Calculated properties

We ran ωB97M-V//r2SCAN+rVV10 on the ligand transfer F* + Ga(CH3)3 → CH3* + GaF(CH3)2, which hands CH3 to a top Mg atom (originally bonded to 5 F) on MgF2(110) (simulation cell with a 1.58 nm² cross-section parallel to the surface) (remark: r2SCAN+rVV10 missed its lab check on barriers; a lower path may exist; no saddle was found; the ligand ends on another atom) and found that its forward activation barrier starting from the adsorbed reactant is 2.64 eV.

We ran B3LYP-D4/C-PCM with 12 explicit outer waters on [CeF4(H2O)3]⁻ dissolved in water (capped trigonal prismatic, doublet) and found that its ⟨d(Ce–F)⟩ is 2.328 Å, its mean Ce–O(H2O) bond length is 2.658 Å, its number of H-bonds donated by the solute to the outer waters is 5 and its number of H-bonds accepted from outer-shell waters is 8.

We ran r2SCAN molecular dynamics on the recoil ejection of Pd from the surface of clean (100)-oriented palladium surface (outward normal kick, outermost Pd site with 8 Pd-Pd bonds to the surface, 1.21 nm² surface cell at 0 K) (remark: this method missed its lab check on differences between elements' cohesive energies; r2SCAN probably overstates the slab's magnetism) and found that its energy threshold for recoil-induced ejection (E_thr) is 5.23 eV and its ratio of the threshold recoil energy T_th to the fixed-atom removal energy E_rem is 1.07.

We ran HSE06 on r2SCAN+rVV10 geometries on the antipolar Pbca phase of HfO2 with Y substituted on 6.25% of the cation sites and 1.56% of the O sites vacant for charge compensation (-3% biaxial strain relative to the polar phase's (001) plane, lowest-energy orientation for this phase, one Hf30Y2O63 SQS cell) (remark: not checked against measurements) and found that its energy relative to the polar o-phase (Pca2_1) film is -88.1 meV per formula unit.

When the pre-reaction complex of the gas-phase protolysis Ti(OH)2Br2 + H2O → Ti(OH)3Br + HBr (singlet state) is calculated with ωB97M-V//ωB97X-D3(BJ) (remark: not checked against measurements), the ΔH(298 K) relative to separated reactants is -41.9 kJ/mol.

We ran r2SCAN+rVV10 on the reaction Ge-Se + H2S → Ge-SH + H-Se of one molecule with one Ge-Se bond in GeSe2 in non-crystalline form (single site chosen for a low-energy product: bond length 2.38 Å, Ge under attack with 4 Se neighbors, departing Se with 2 Ge neighbors and a bond angle of 81°) (remark: not checked against measurements; a learned potential made the glass) and found that its energy of the molecular precursor state relative to the gas-phase molecule plus the empty glass is -0.42 eV.

We ran r2SCAN+rVV10 on the band of the symmetric C-H stretch of CH3 bonded to Si (3 modes per cell) at the reacting site after the step SiMe3(NMe2) → SiMe3* + NMe2* on Rh(111) with no preadsorbed species (cell covering 1.0 square nanometres) (remark: such values missed their lab check in r2SCAN+rVV10; the product may have lower forms) and found that its intensity-weighted harmonic frequency ΣI_iω_i/ΣI_i is 2976 1/cm, its anharmonic wavenumber estimated from a Morse potential is 2845 1/cm and its harmonic frequency with H replaced by D is 2136 1/cm.

When the reaction La-O + HF → La-F + H-O of one molecule with one La-O bond in La2Hf2O7 in non-crystalline form (for cleavage of one typical La–O bond of length 2.58 Å, La center bound to 9 O, departing O bound to 2 Hf and 2 La, angles at O of 92°, 98° and 140° to the bond) is calculated with r2SCAN+rVV10 (remark: this method missed its lab check on reaction energies; a learned potential made the glass; other bonds change too; the search is unsure in glasses with a metal; the molecule falls apart with no barrier; the attacked bond doesn't fully break), the ΔG_rxn (25 °C, each gas at 1 bar) is -0.35 eV, the ΔG_rxn (400 °C, each gas at 1 bar) is 0.19 eV and the ΔG_rxn (900 °C, each gas at 1 bar) is 0.90 eV.

When SiH3Cl on Si-terminated NiSi2(111) with 5.2 preadsorbed CH2CHCH2 per nm² (1.15 nm² of surface per periodic cell) is calculated with rev-vdW-DF2 (remark: this method missed its lab check on clean surfaces; the surface itself rearranges; the layer has a lower arrangement that the search missed; the search may have missed a lower arrangement of the layer), the energy of adsorption (negative = exothermic) is -0.31 eV and the adsorption energy penalty vs. the clean surface (positive = weaker binding) is -0.01 eV.

We ran r2SCAN+rVV10 on Nb_4 on hydroxylated m-HfO2(-111) (2.3 terminal and 2.3 bridging OH groups per nm²) (no reaction with the surface) (remark: this method missed its lab check; rests on an intact structure that is metastable against reacting with the surface) and found that its energy difference between heaped or upright and flat-lying structures (former minus latter) is 0.55 eV.

We ran r2SCAN+rVV10 on F2 on fluorinated cubic bixbyite In2O3(111) with F_br at 3.4 nm⁻² (molecular adsorbate, areal density 0.56 nm⁻²) (remark: not checked against measurements; at best metastable, as a reacted form is lower in r2SCAN+rVV10) and found that its adsorption energy, defined as E(adsorbate/surface) − E(surface) − E(free adsorbate) is -0.46 eV.

We ran r2SCAN on HSE06 geometries on the Y_Hf defect in HfZrO4 (HZO) in No. 7 (polar orthorhombic phase, Hf and Zr in alternate (001) planes, charge 0, spin 1/2, about C1 symmetry, nucleus: Hf with 7 O at 2.02 to 2.22 Å, 2.21 Å from the atom with the most spin) (remark: a lower, rearranged state exists; the defect's images may have set the spin's place) and found that its atomic spin population (Voronoi partitioning) is -0.015 electrons.

We ran r2SCAN+rVV10 on the reaction O-H* + Si(OMe)4 + H2O → O-Si(OMe)3* + MeOH + H2O (first ligand exchange) on α-cristobalite SiO2(101) with a single-silanol density of 4.9 nm⁻² (calculated in a cell of 1.63 square nanometers) (remark: the saddle covers only part of the step; charges from the smooth valence density) and found that its net Bader charge of the reacting Si at the TS is 3.23 e.

When interstitial N in monoclinic ZrO2 in P21/c (net spin 0 μB at charge +3 and 1 μB at charge +2) is calculated with r²SCAN (remark: such values missed their lab check), the relaxation energy in charge state +3, from the equilibrium geometry of charge state +2 is 0.99 eV, the Huang–Rhys factor on the q = +3 potential energy surface, starting from the q = +2 structure is 19, the effective phonon energy ħΩ in charge state +3, along the +3/+2 configuration coordinate is 44 meV, the relaxation energy in charge state +2, from the equilibrium geometry of charge state +3 is 1.19 eV, the Huang–Rhys factor on the q = +2 potential energy surface, starting from the q = +3 structure is 24 and the effective phonon energy ħΩ in charge state +2, along the +3/+2 configuration coordinate is 45 meV.

We ran PBEsol ΔSCF on r2SCAN+rVV10 geometries on a surface Ga atom (bonded to 3 As, and to C of the adsorbate; 0.2 Å below the adsorbate-free surface's top heavy atom) beside intact adsorbed AlEt3 on clean (110)-oriented GaAs surface (adsorbed at an areal density of 0.74/nm²) (remark: its lab check passed, but had no case like this; partly dissociated, with a bond stretched by over 18%; its calibration, in a metal, may not carry over) and found that its BE(Ga 2p3/2) relative to E_vac of the surface prior to adsorption (single-line experimental calibration) is 1121.27 eV.

We ran PBEsol on layered hexagonal (held flat) AlN with Li on 8.33% of the cation sites and Ti on 16.7% of the cation sites (stress-free, one quasi-random Al36Ti8Li4N48 cell) (remark: not checked against measurements) and found that its relative energy (wurtzite phase = 0) is 42.5 meV per formula unit.

We ran HSE06 on the In_Zn-H_i complex in wurtzite zinc oxide (total magnetic moment 1 μB for q = +1 and 0 μB for q = 0, metastable configuration at q = +1) (remark: one charge is never the lowest (negative U); the pair isn't bound at some charges; such energies were too low in their lab check) and found that its vertical photoluminescence energy for electron capture at charge +1 is 0.22 eV, its vertical photoionisation energy for electron release from charge state 0 is 2.12 eV, its photon energy of vertical emission on hole capture at charge 0, if radiative is 0.42 eV and its vertical optical ionization energy, hole to the valence band, initial charge state +1 is 2.32 eV.

We ran r²SCAN on an O atom (bonded to 3 Ga at 1.86 to 1.93 Å) in amorphous In-Ga oxide (In:Ga = 1:5) (defect-free, quenched sample 3) (remark: such values missed their lab check; a learned potential made the glass) and found that its NQCC C_Q for ¹⁷O is 6.20 MHz and its quadrupole asymmetry parameter η is 0.12.

We ran r2SCAN+rVV10 on O3 adsorbed on bare 4H-SiC(11-20) (coverage 0.93 per nm², intact) (remark: at best metastable, as a reacted form is lower in r2SCAN+rVV10) and found that its surface distortion energy is 0.97 eV, its E_def(adsorbate) is 1.37 eV, its interaction energy of the deformed adsorbate and surface is -6.85 eV, its nonlocal vdW term of the adsorption energy is -0.21 eV, its change in zero-point energy upon adsorption is 0.07 eV and its highest adsorbate harmonic frequency is 972 1/cm.

We ran PBEsol on calcium and molybdenum co-doped tetragonal-phase ZrO2 (P42/nmc), at 6.25% and 6.25% of cation sites, respectively (cell and ions relaxed to zero stress, single Zr28Ca2Mo2O64 SQS cell) (remark: the same calculation in r2SCAN+rVV10 missed its lab check; the tetragonal cell is distorted, and is tetragonal only on average) and found that its mean static relative permittivity at constant strain is 39.9, its minimum principal value of the static relative permittivity tensor at fixed strain is 25.1, its median principal value of the static relative permittivity tensor, constant strain is 44.8 and its maximum principal static dielectric constant, strain-clamped is 49.9.

We ran r²SCAN on an H atom (of a hydroxyl; nearest O at 1.002 and 1.67 Å; its O has Ga at 1.87 Å (which has 4 O), Zn at 1.94 Å (4 O)) at interstitial H (charge -1; as a hydroxyl; nearest metals Ga at 2.3 Å, Zn at 2.4 Å, In at 3.0 Å, Ga at 3.1 Å and In at 3.1 Å) in amorphous In-Ga-Zn oxide (In:Ga:Zn = 1:1:2) (remark: such values missed their lab check, which had only other elements; a learned potential made the glass; it may ionize in a larger cell; metals trap two of the electrons, and in HSE06 such forms are almost never as stable as charge +1) and found that its nuclear quadrupole coupling constant C_Q of ²H is 0.187 MHz and its quadrupole asymmetry parameter η is 0.15.

When a Ga atom (with a share of the trapped electrons; neighbours O at 1.84, 1.91 and 1.91 Å; nearest metal In at 2.64 Å; 1.71 Å from the defect) at an O vacancy with one H 2.2 Å away (charge -1; as H on metal; the missing O was bonded to 1 In, 1 Ga and 1 Zn; the metals nearest to the vacant site are In at 1.6 Å, Ga at 1.7 Å, Zn at 2.5 Å, Zn at 2.7 Å and Ga at 3.7 Å) in am-InGaZnO4 is calculated with HSE06 on r2SCAN geometries (remark: such values missed their lab check; a learned potential made the glass; metals trap two of the electrons, and in HSE06 such forms are almost never as stable as charge +1), the C_Q (e²qQ/h) of ⁷¹Ga is -13.2 MHz and the quadrupole asymmetry parameter η is 0.68.

We ran HSE06 on the Si_B defect in BN (boron nitride) in No. 216 (net magnetization 0 μB (q = +1), 1 μB (q = 0)) (remark: one charge is never the lowest (negative U); depends on the cell's size; such values missed their lab check) and found that its relaxation energy in charge state +1, from the equilibrium geometry of charge state 0 is 0.26 eV, its Huang–Rhys factor on the q = +1 potential energy surface, starting from the q = 0 structure is 2.1, its effective phonon energy ħΩ in charge state +1, along the +1/0 configuration coordinate is 95 meV, its relaxation energy in charge state 0, from the equilibrium geometry of charge state +1 is 0.21 eV, its Huang–Rhys factor on the q = 0 potential energy surface, starting from the q = +1 structure is 1.8 and its effective phonon energy ħΩ in charge state 0, along the +1/0 configuration coordinate is 67 meV.

We ran r2SCAN on r2SCAN+rVV10 geometries on the reaction Si-O + H2S → Si-SH + H-O of one molecule with one Si-O bond in amorphous silicon oxycarbide with 9% C and no H (modelled as Si42C10O64) (at one 1.67 Å bond picked as typical, with the attacked Si bonded to 3 O and 1 C, and the leaving O to 2 Si at an angle of 131° to the bond) (remark: not checked against measurements; the glass is a bond-switching model) and found that its energy of the molecular precursor state relative to the gas-phase molecule plus the empty glass is -0.23 eV.

We ran LDA on r2SCAN+rVV10 geometries on a polar o-phase (Pca21) HfO2 (111) film with 6 layers of metal ions and vacuum on both sides (polarization along c, 1 OH⁻ added on the face P points toward and 1 H⁺ on the face it points away from, 2 La replacing Hf with 1 O vacancy per 45 Å² cell, dopants in the first cation layer of the face P points away from) (remark: not checked against measurements; includes a lasting rearrangement of the host) and found that its reaction energy for La doping that consumes hexagonal La2O3 and yields monoclinic HfO2 is -0.778 eV per La.

When a Zn atom (bonded to 5 O at 2.00 to 2.40 Å) in amorphous In-Zn-O with In:Zn = 1:5 (undefected host, quenched structure no. 5) is calculated with HSE06 on r2SCAN geometries (remark: such values missed their lab check; a learned potential made the glass), the ⁶⁷Zn NQCC (C_Q) is -11.6 MHz.

We ran DD-PBE0 on HSE06 geometries on the Ga_Al-N_i complex in wurtzite aluminum nitride (charge +2, spin 1/2, about C1 symmetry, nucleus: Ga with 3 N at 1.86 to 1.87 Å, part of the defect, 2.44 Å from the atom with the most spin) and found that its nuclear quadrupole coupling constant (NQCC) of gallium-69 is 108 MHz and its atomic spin population (Voronoi partitioning) is -0.001 electrons.

When a Ga atom (bonded to 4 O; 3.77 Å from the defect) at an O vacancy holding one H (charge -1; as H on metal; the missing O was bonded to 2 Ga and 1 Zn; nearest metals Ga at 1.2 Å, Ga at 1.7 Å, Zn at 2.7 Å, Ga at 3.5 Å and Zn at 3.6 Å) in amorphous Ga-Zn-O with Ga:Zn = 1:1 is calculated with r²SCAN (remark: such values missed their lab check; a learned potential made the glass; metals trap two of the electrons), the C_Q (e²qQ/h) of ⁷¹Ga is 12.3 MHz and the quadrupole asymmetry parameter η is 0.40.

When the gas-phase protolysis Pt(acac)2 + HN(CH3)2 → Pt(N(CH3)2)(acac) + Hacac (Hacac: acetylacetone (enol), acac: acetylacetonate) is calculated with transition-state theory with Eckart tunneling on r2SCAN-D4//ωB97X-D3(BJ) (remark: the same calculation in ωB97M-V missed its lab check on rates), the log₁₀ of the second-order rate constant (cm³ molecule⁻¹ s⁻¹) in the infinite-pressure limit at 100 °C is -27.6, the log₁₀ of the second-order rate constant (cm³ molecule⁻¹ s⁻¹) in the infinite-pressure limit at 200 °C is -24.8, the log₁₀ of the second-order rate constant (cm³ molecule⁻¹ s⁻¹) in the infinite-pressure limit at 300 °C is -23.0 and the log₁₀ of the second-order rate constant (cm³ molecule⁻¹ s⁻¹) in the infinite-pressure limit at 400 °C is -21.6.

We ran RPBE//rev-vdW-DF2 on the dissociation of adsorbed CH3C(CH2)OH into adsorbed CH3C(CH)OH and H on Pt(111) (remark: not checked against measurements) and found that its ΔE_rxn (species adsorbed separately) is 0.10 eV.

When the Mo(EtBz)2/O3 thermal ALD process for Mo on Mo(111) (doses: 10 Pa for 2 s then 100 Pa for 10 s, with 5 s purges, PhEt: ethylbenzene) is calculated with a mean-field microkinetic model on rev-vdW-DF2 (worse than guessing on published processes) (remark: this model missed its lab check; the growth of metal is probably false, as such processes give oxides; the precursor already loosens a ligand as it lands; the model has no sink for the precursor's carbon, so any that stays limits growth; saturation is unsure, as dense layers rebuild the surface; no growth of Mo, with solid MoO2 favoured; that may be false, as this functional puts deposition too far uphill; the precursor alone deposits more if its residues can form a compound), the net Mo GPC at 100 °C is 0.00 atoms/nm².

We ran HSE06 on In-site Cu near the a-HfO2/a-In3GaZn2O8 interface (distance to interface 2 = 0.6 Å, in a-In3GaZn2O8, O coordination number 6) (remark: one site in one model; includes a wider rearrangement of the stack; involves a charge at which the stack's own anions bond to each other; not converged with the cell's size; a broken-symmetry spin state) and found that its effective Hubbard correlation energy U of the defect at charge +1 is 0.03 eV.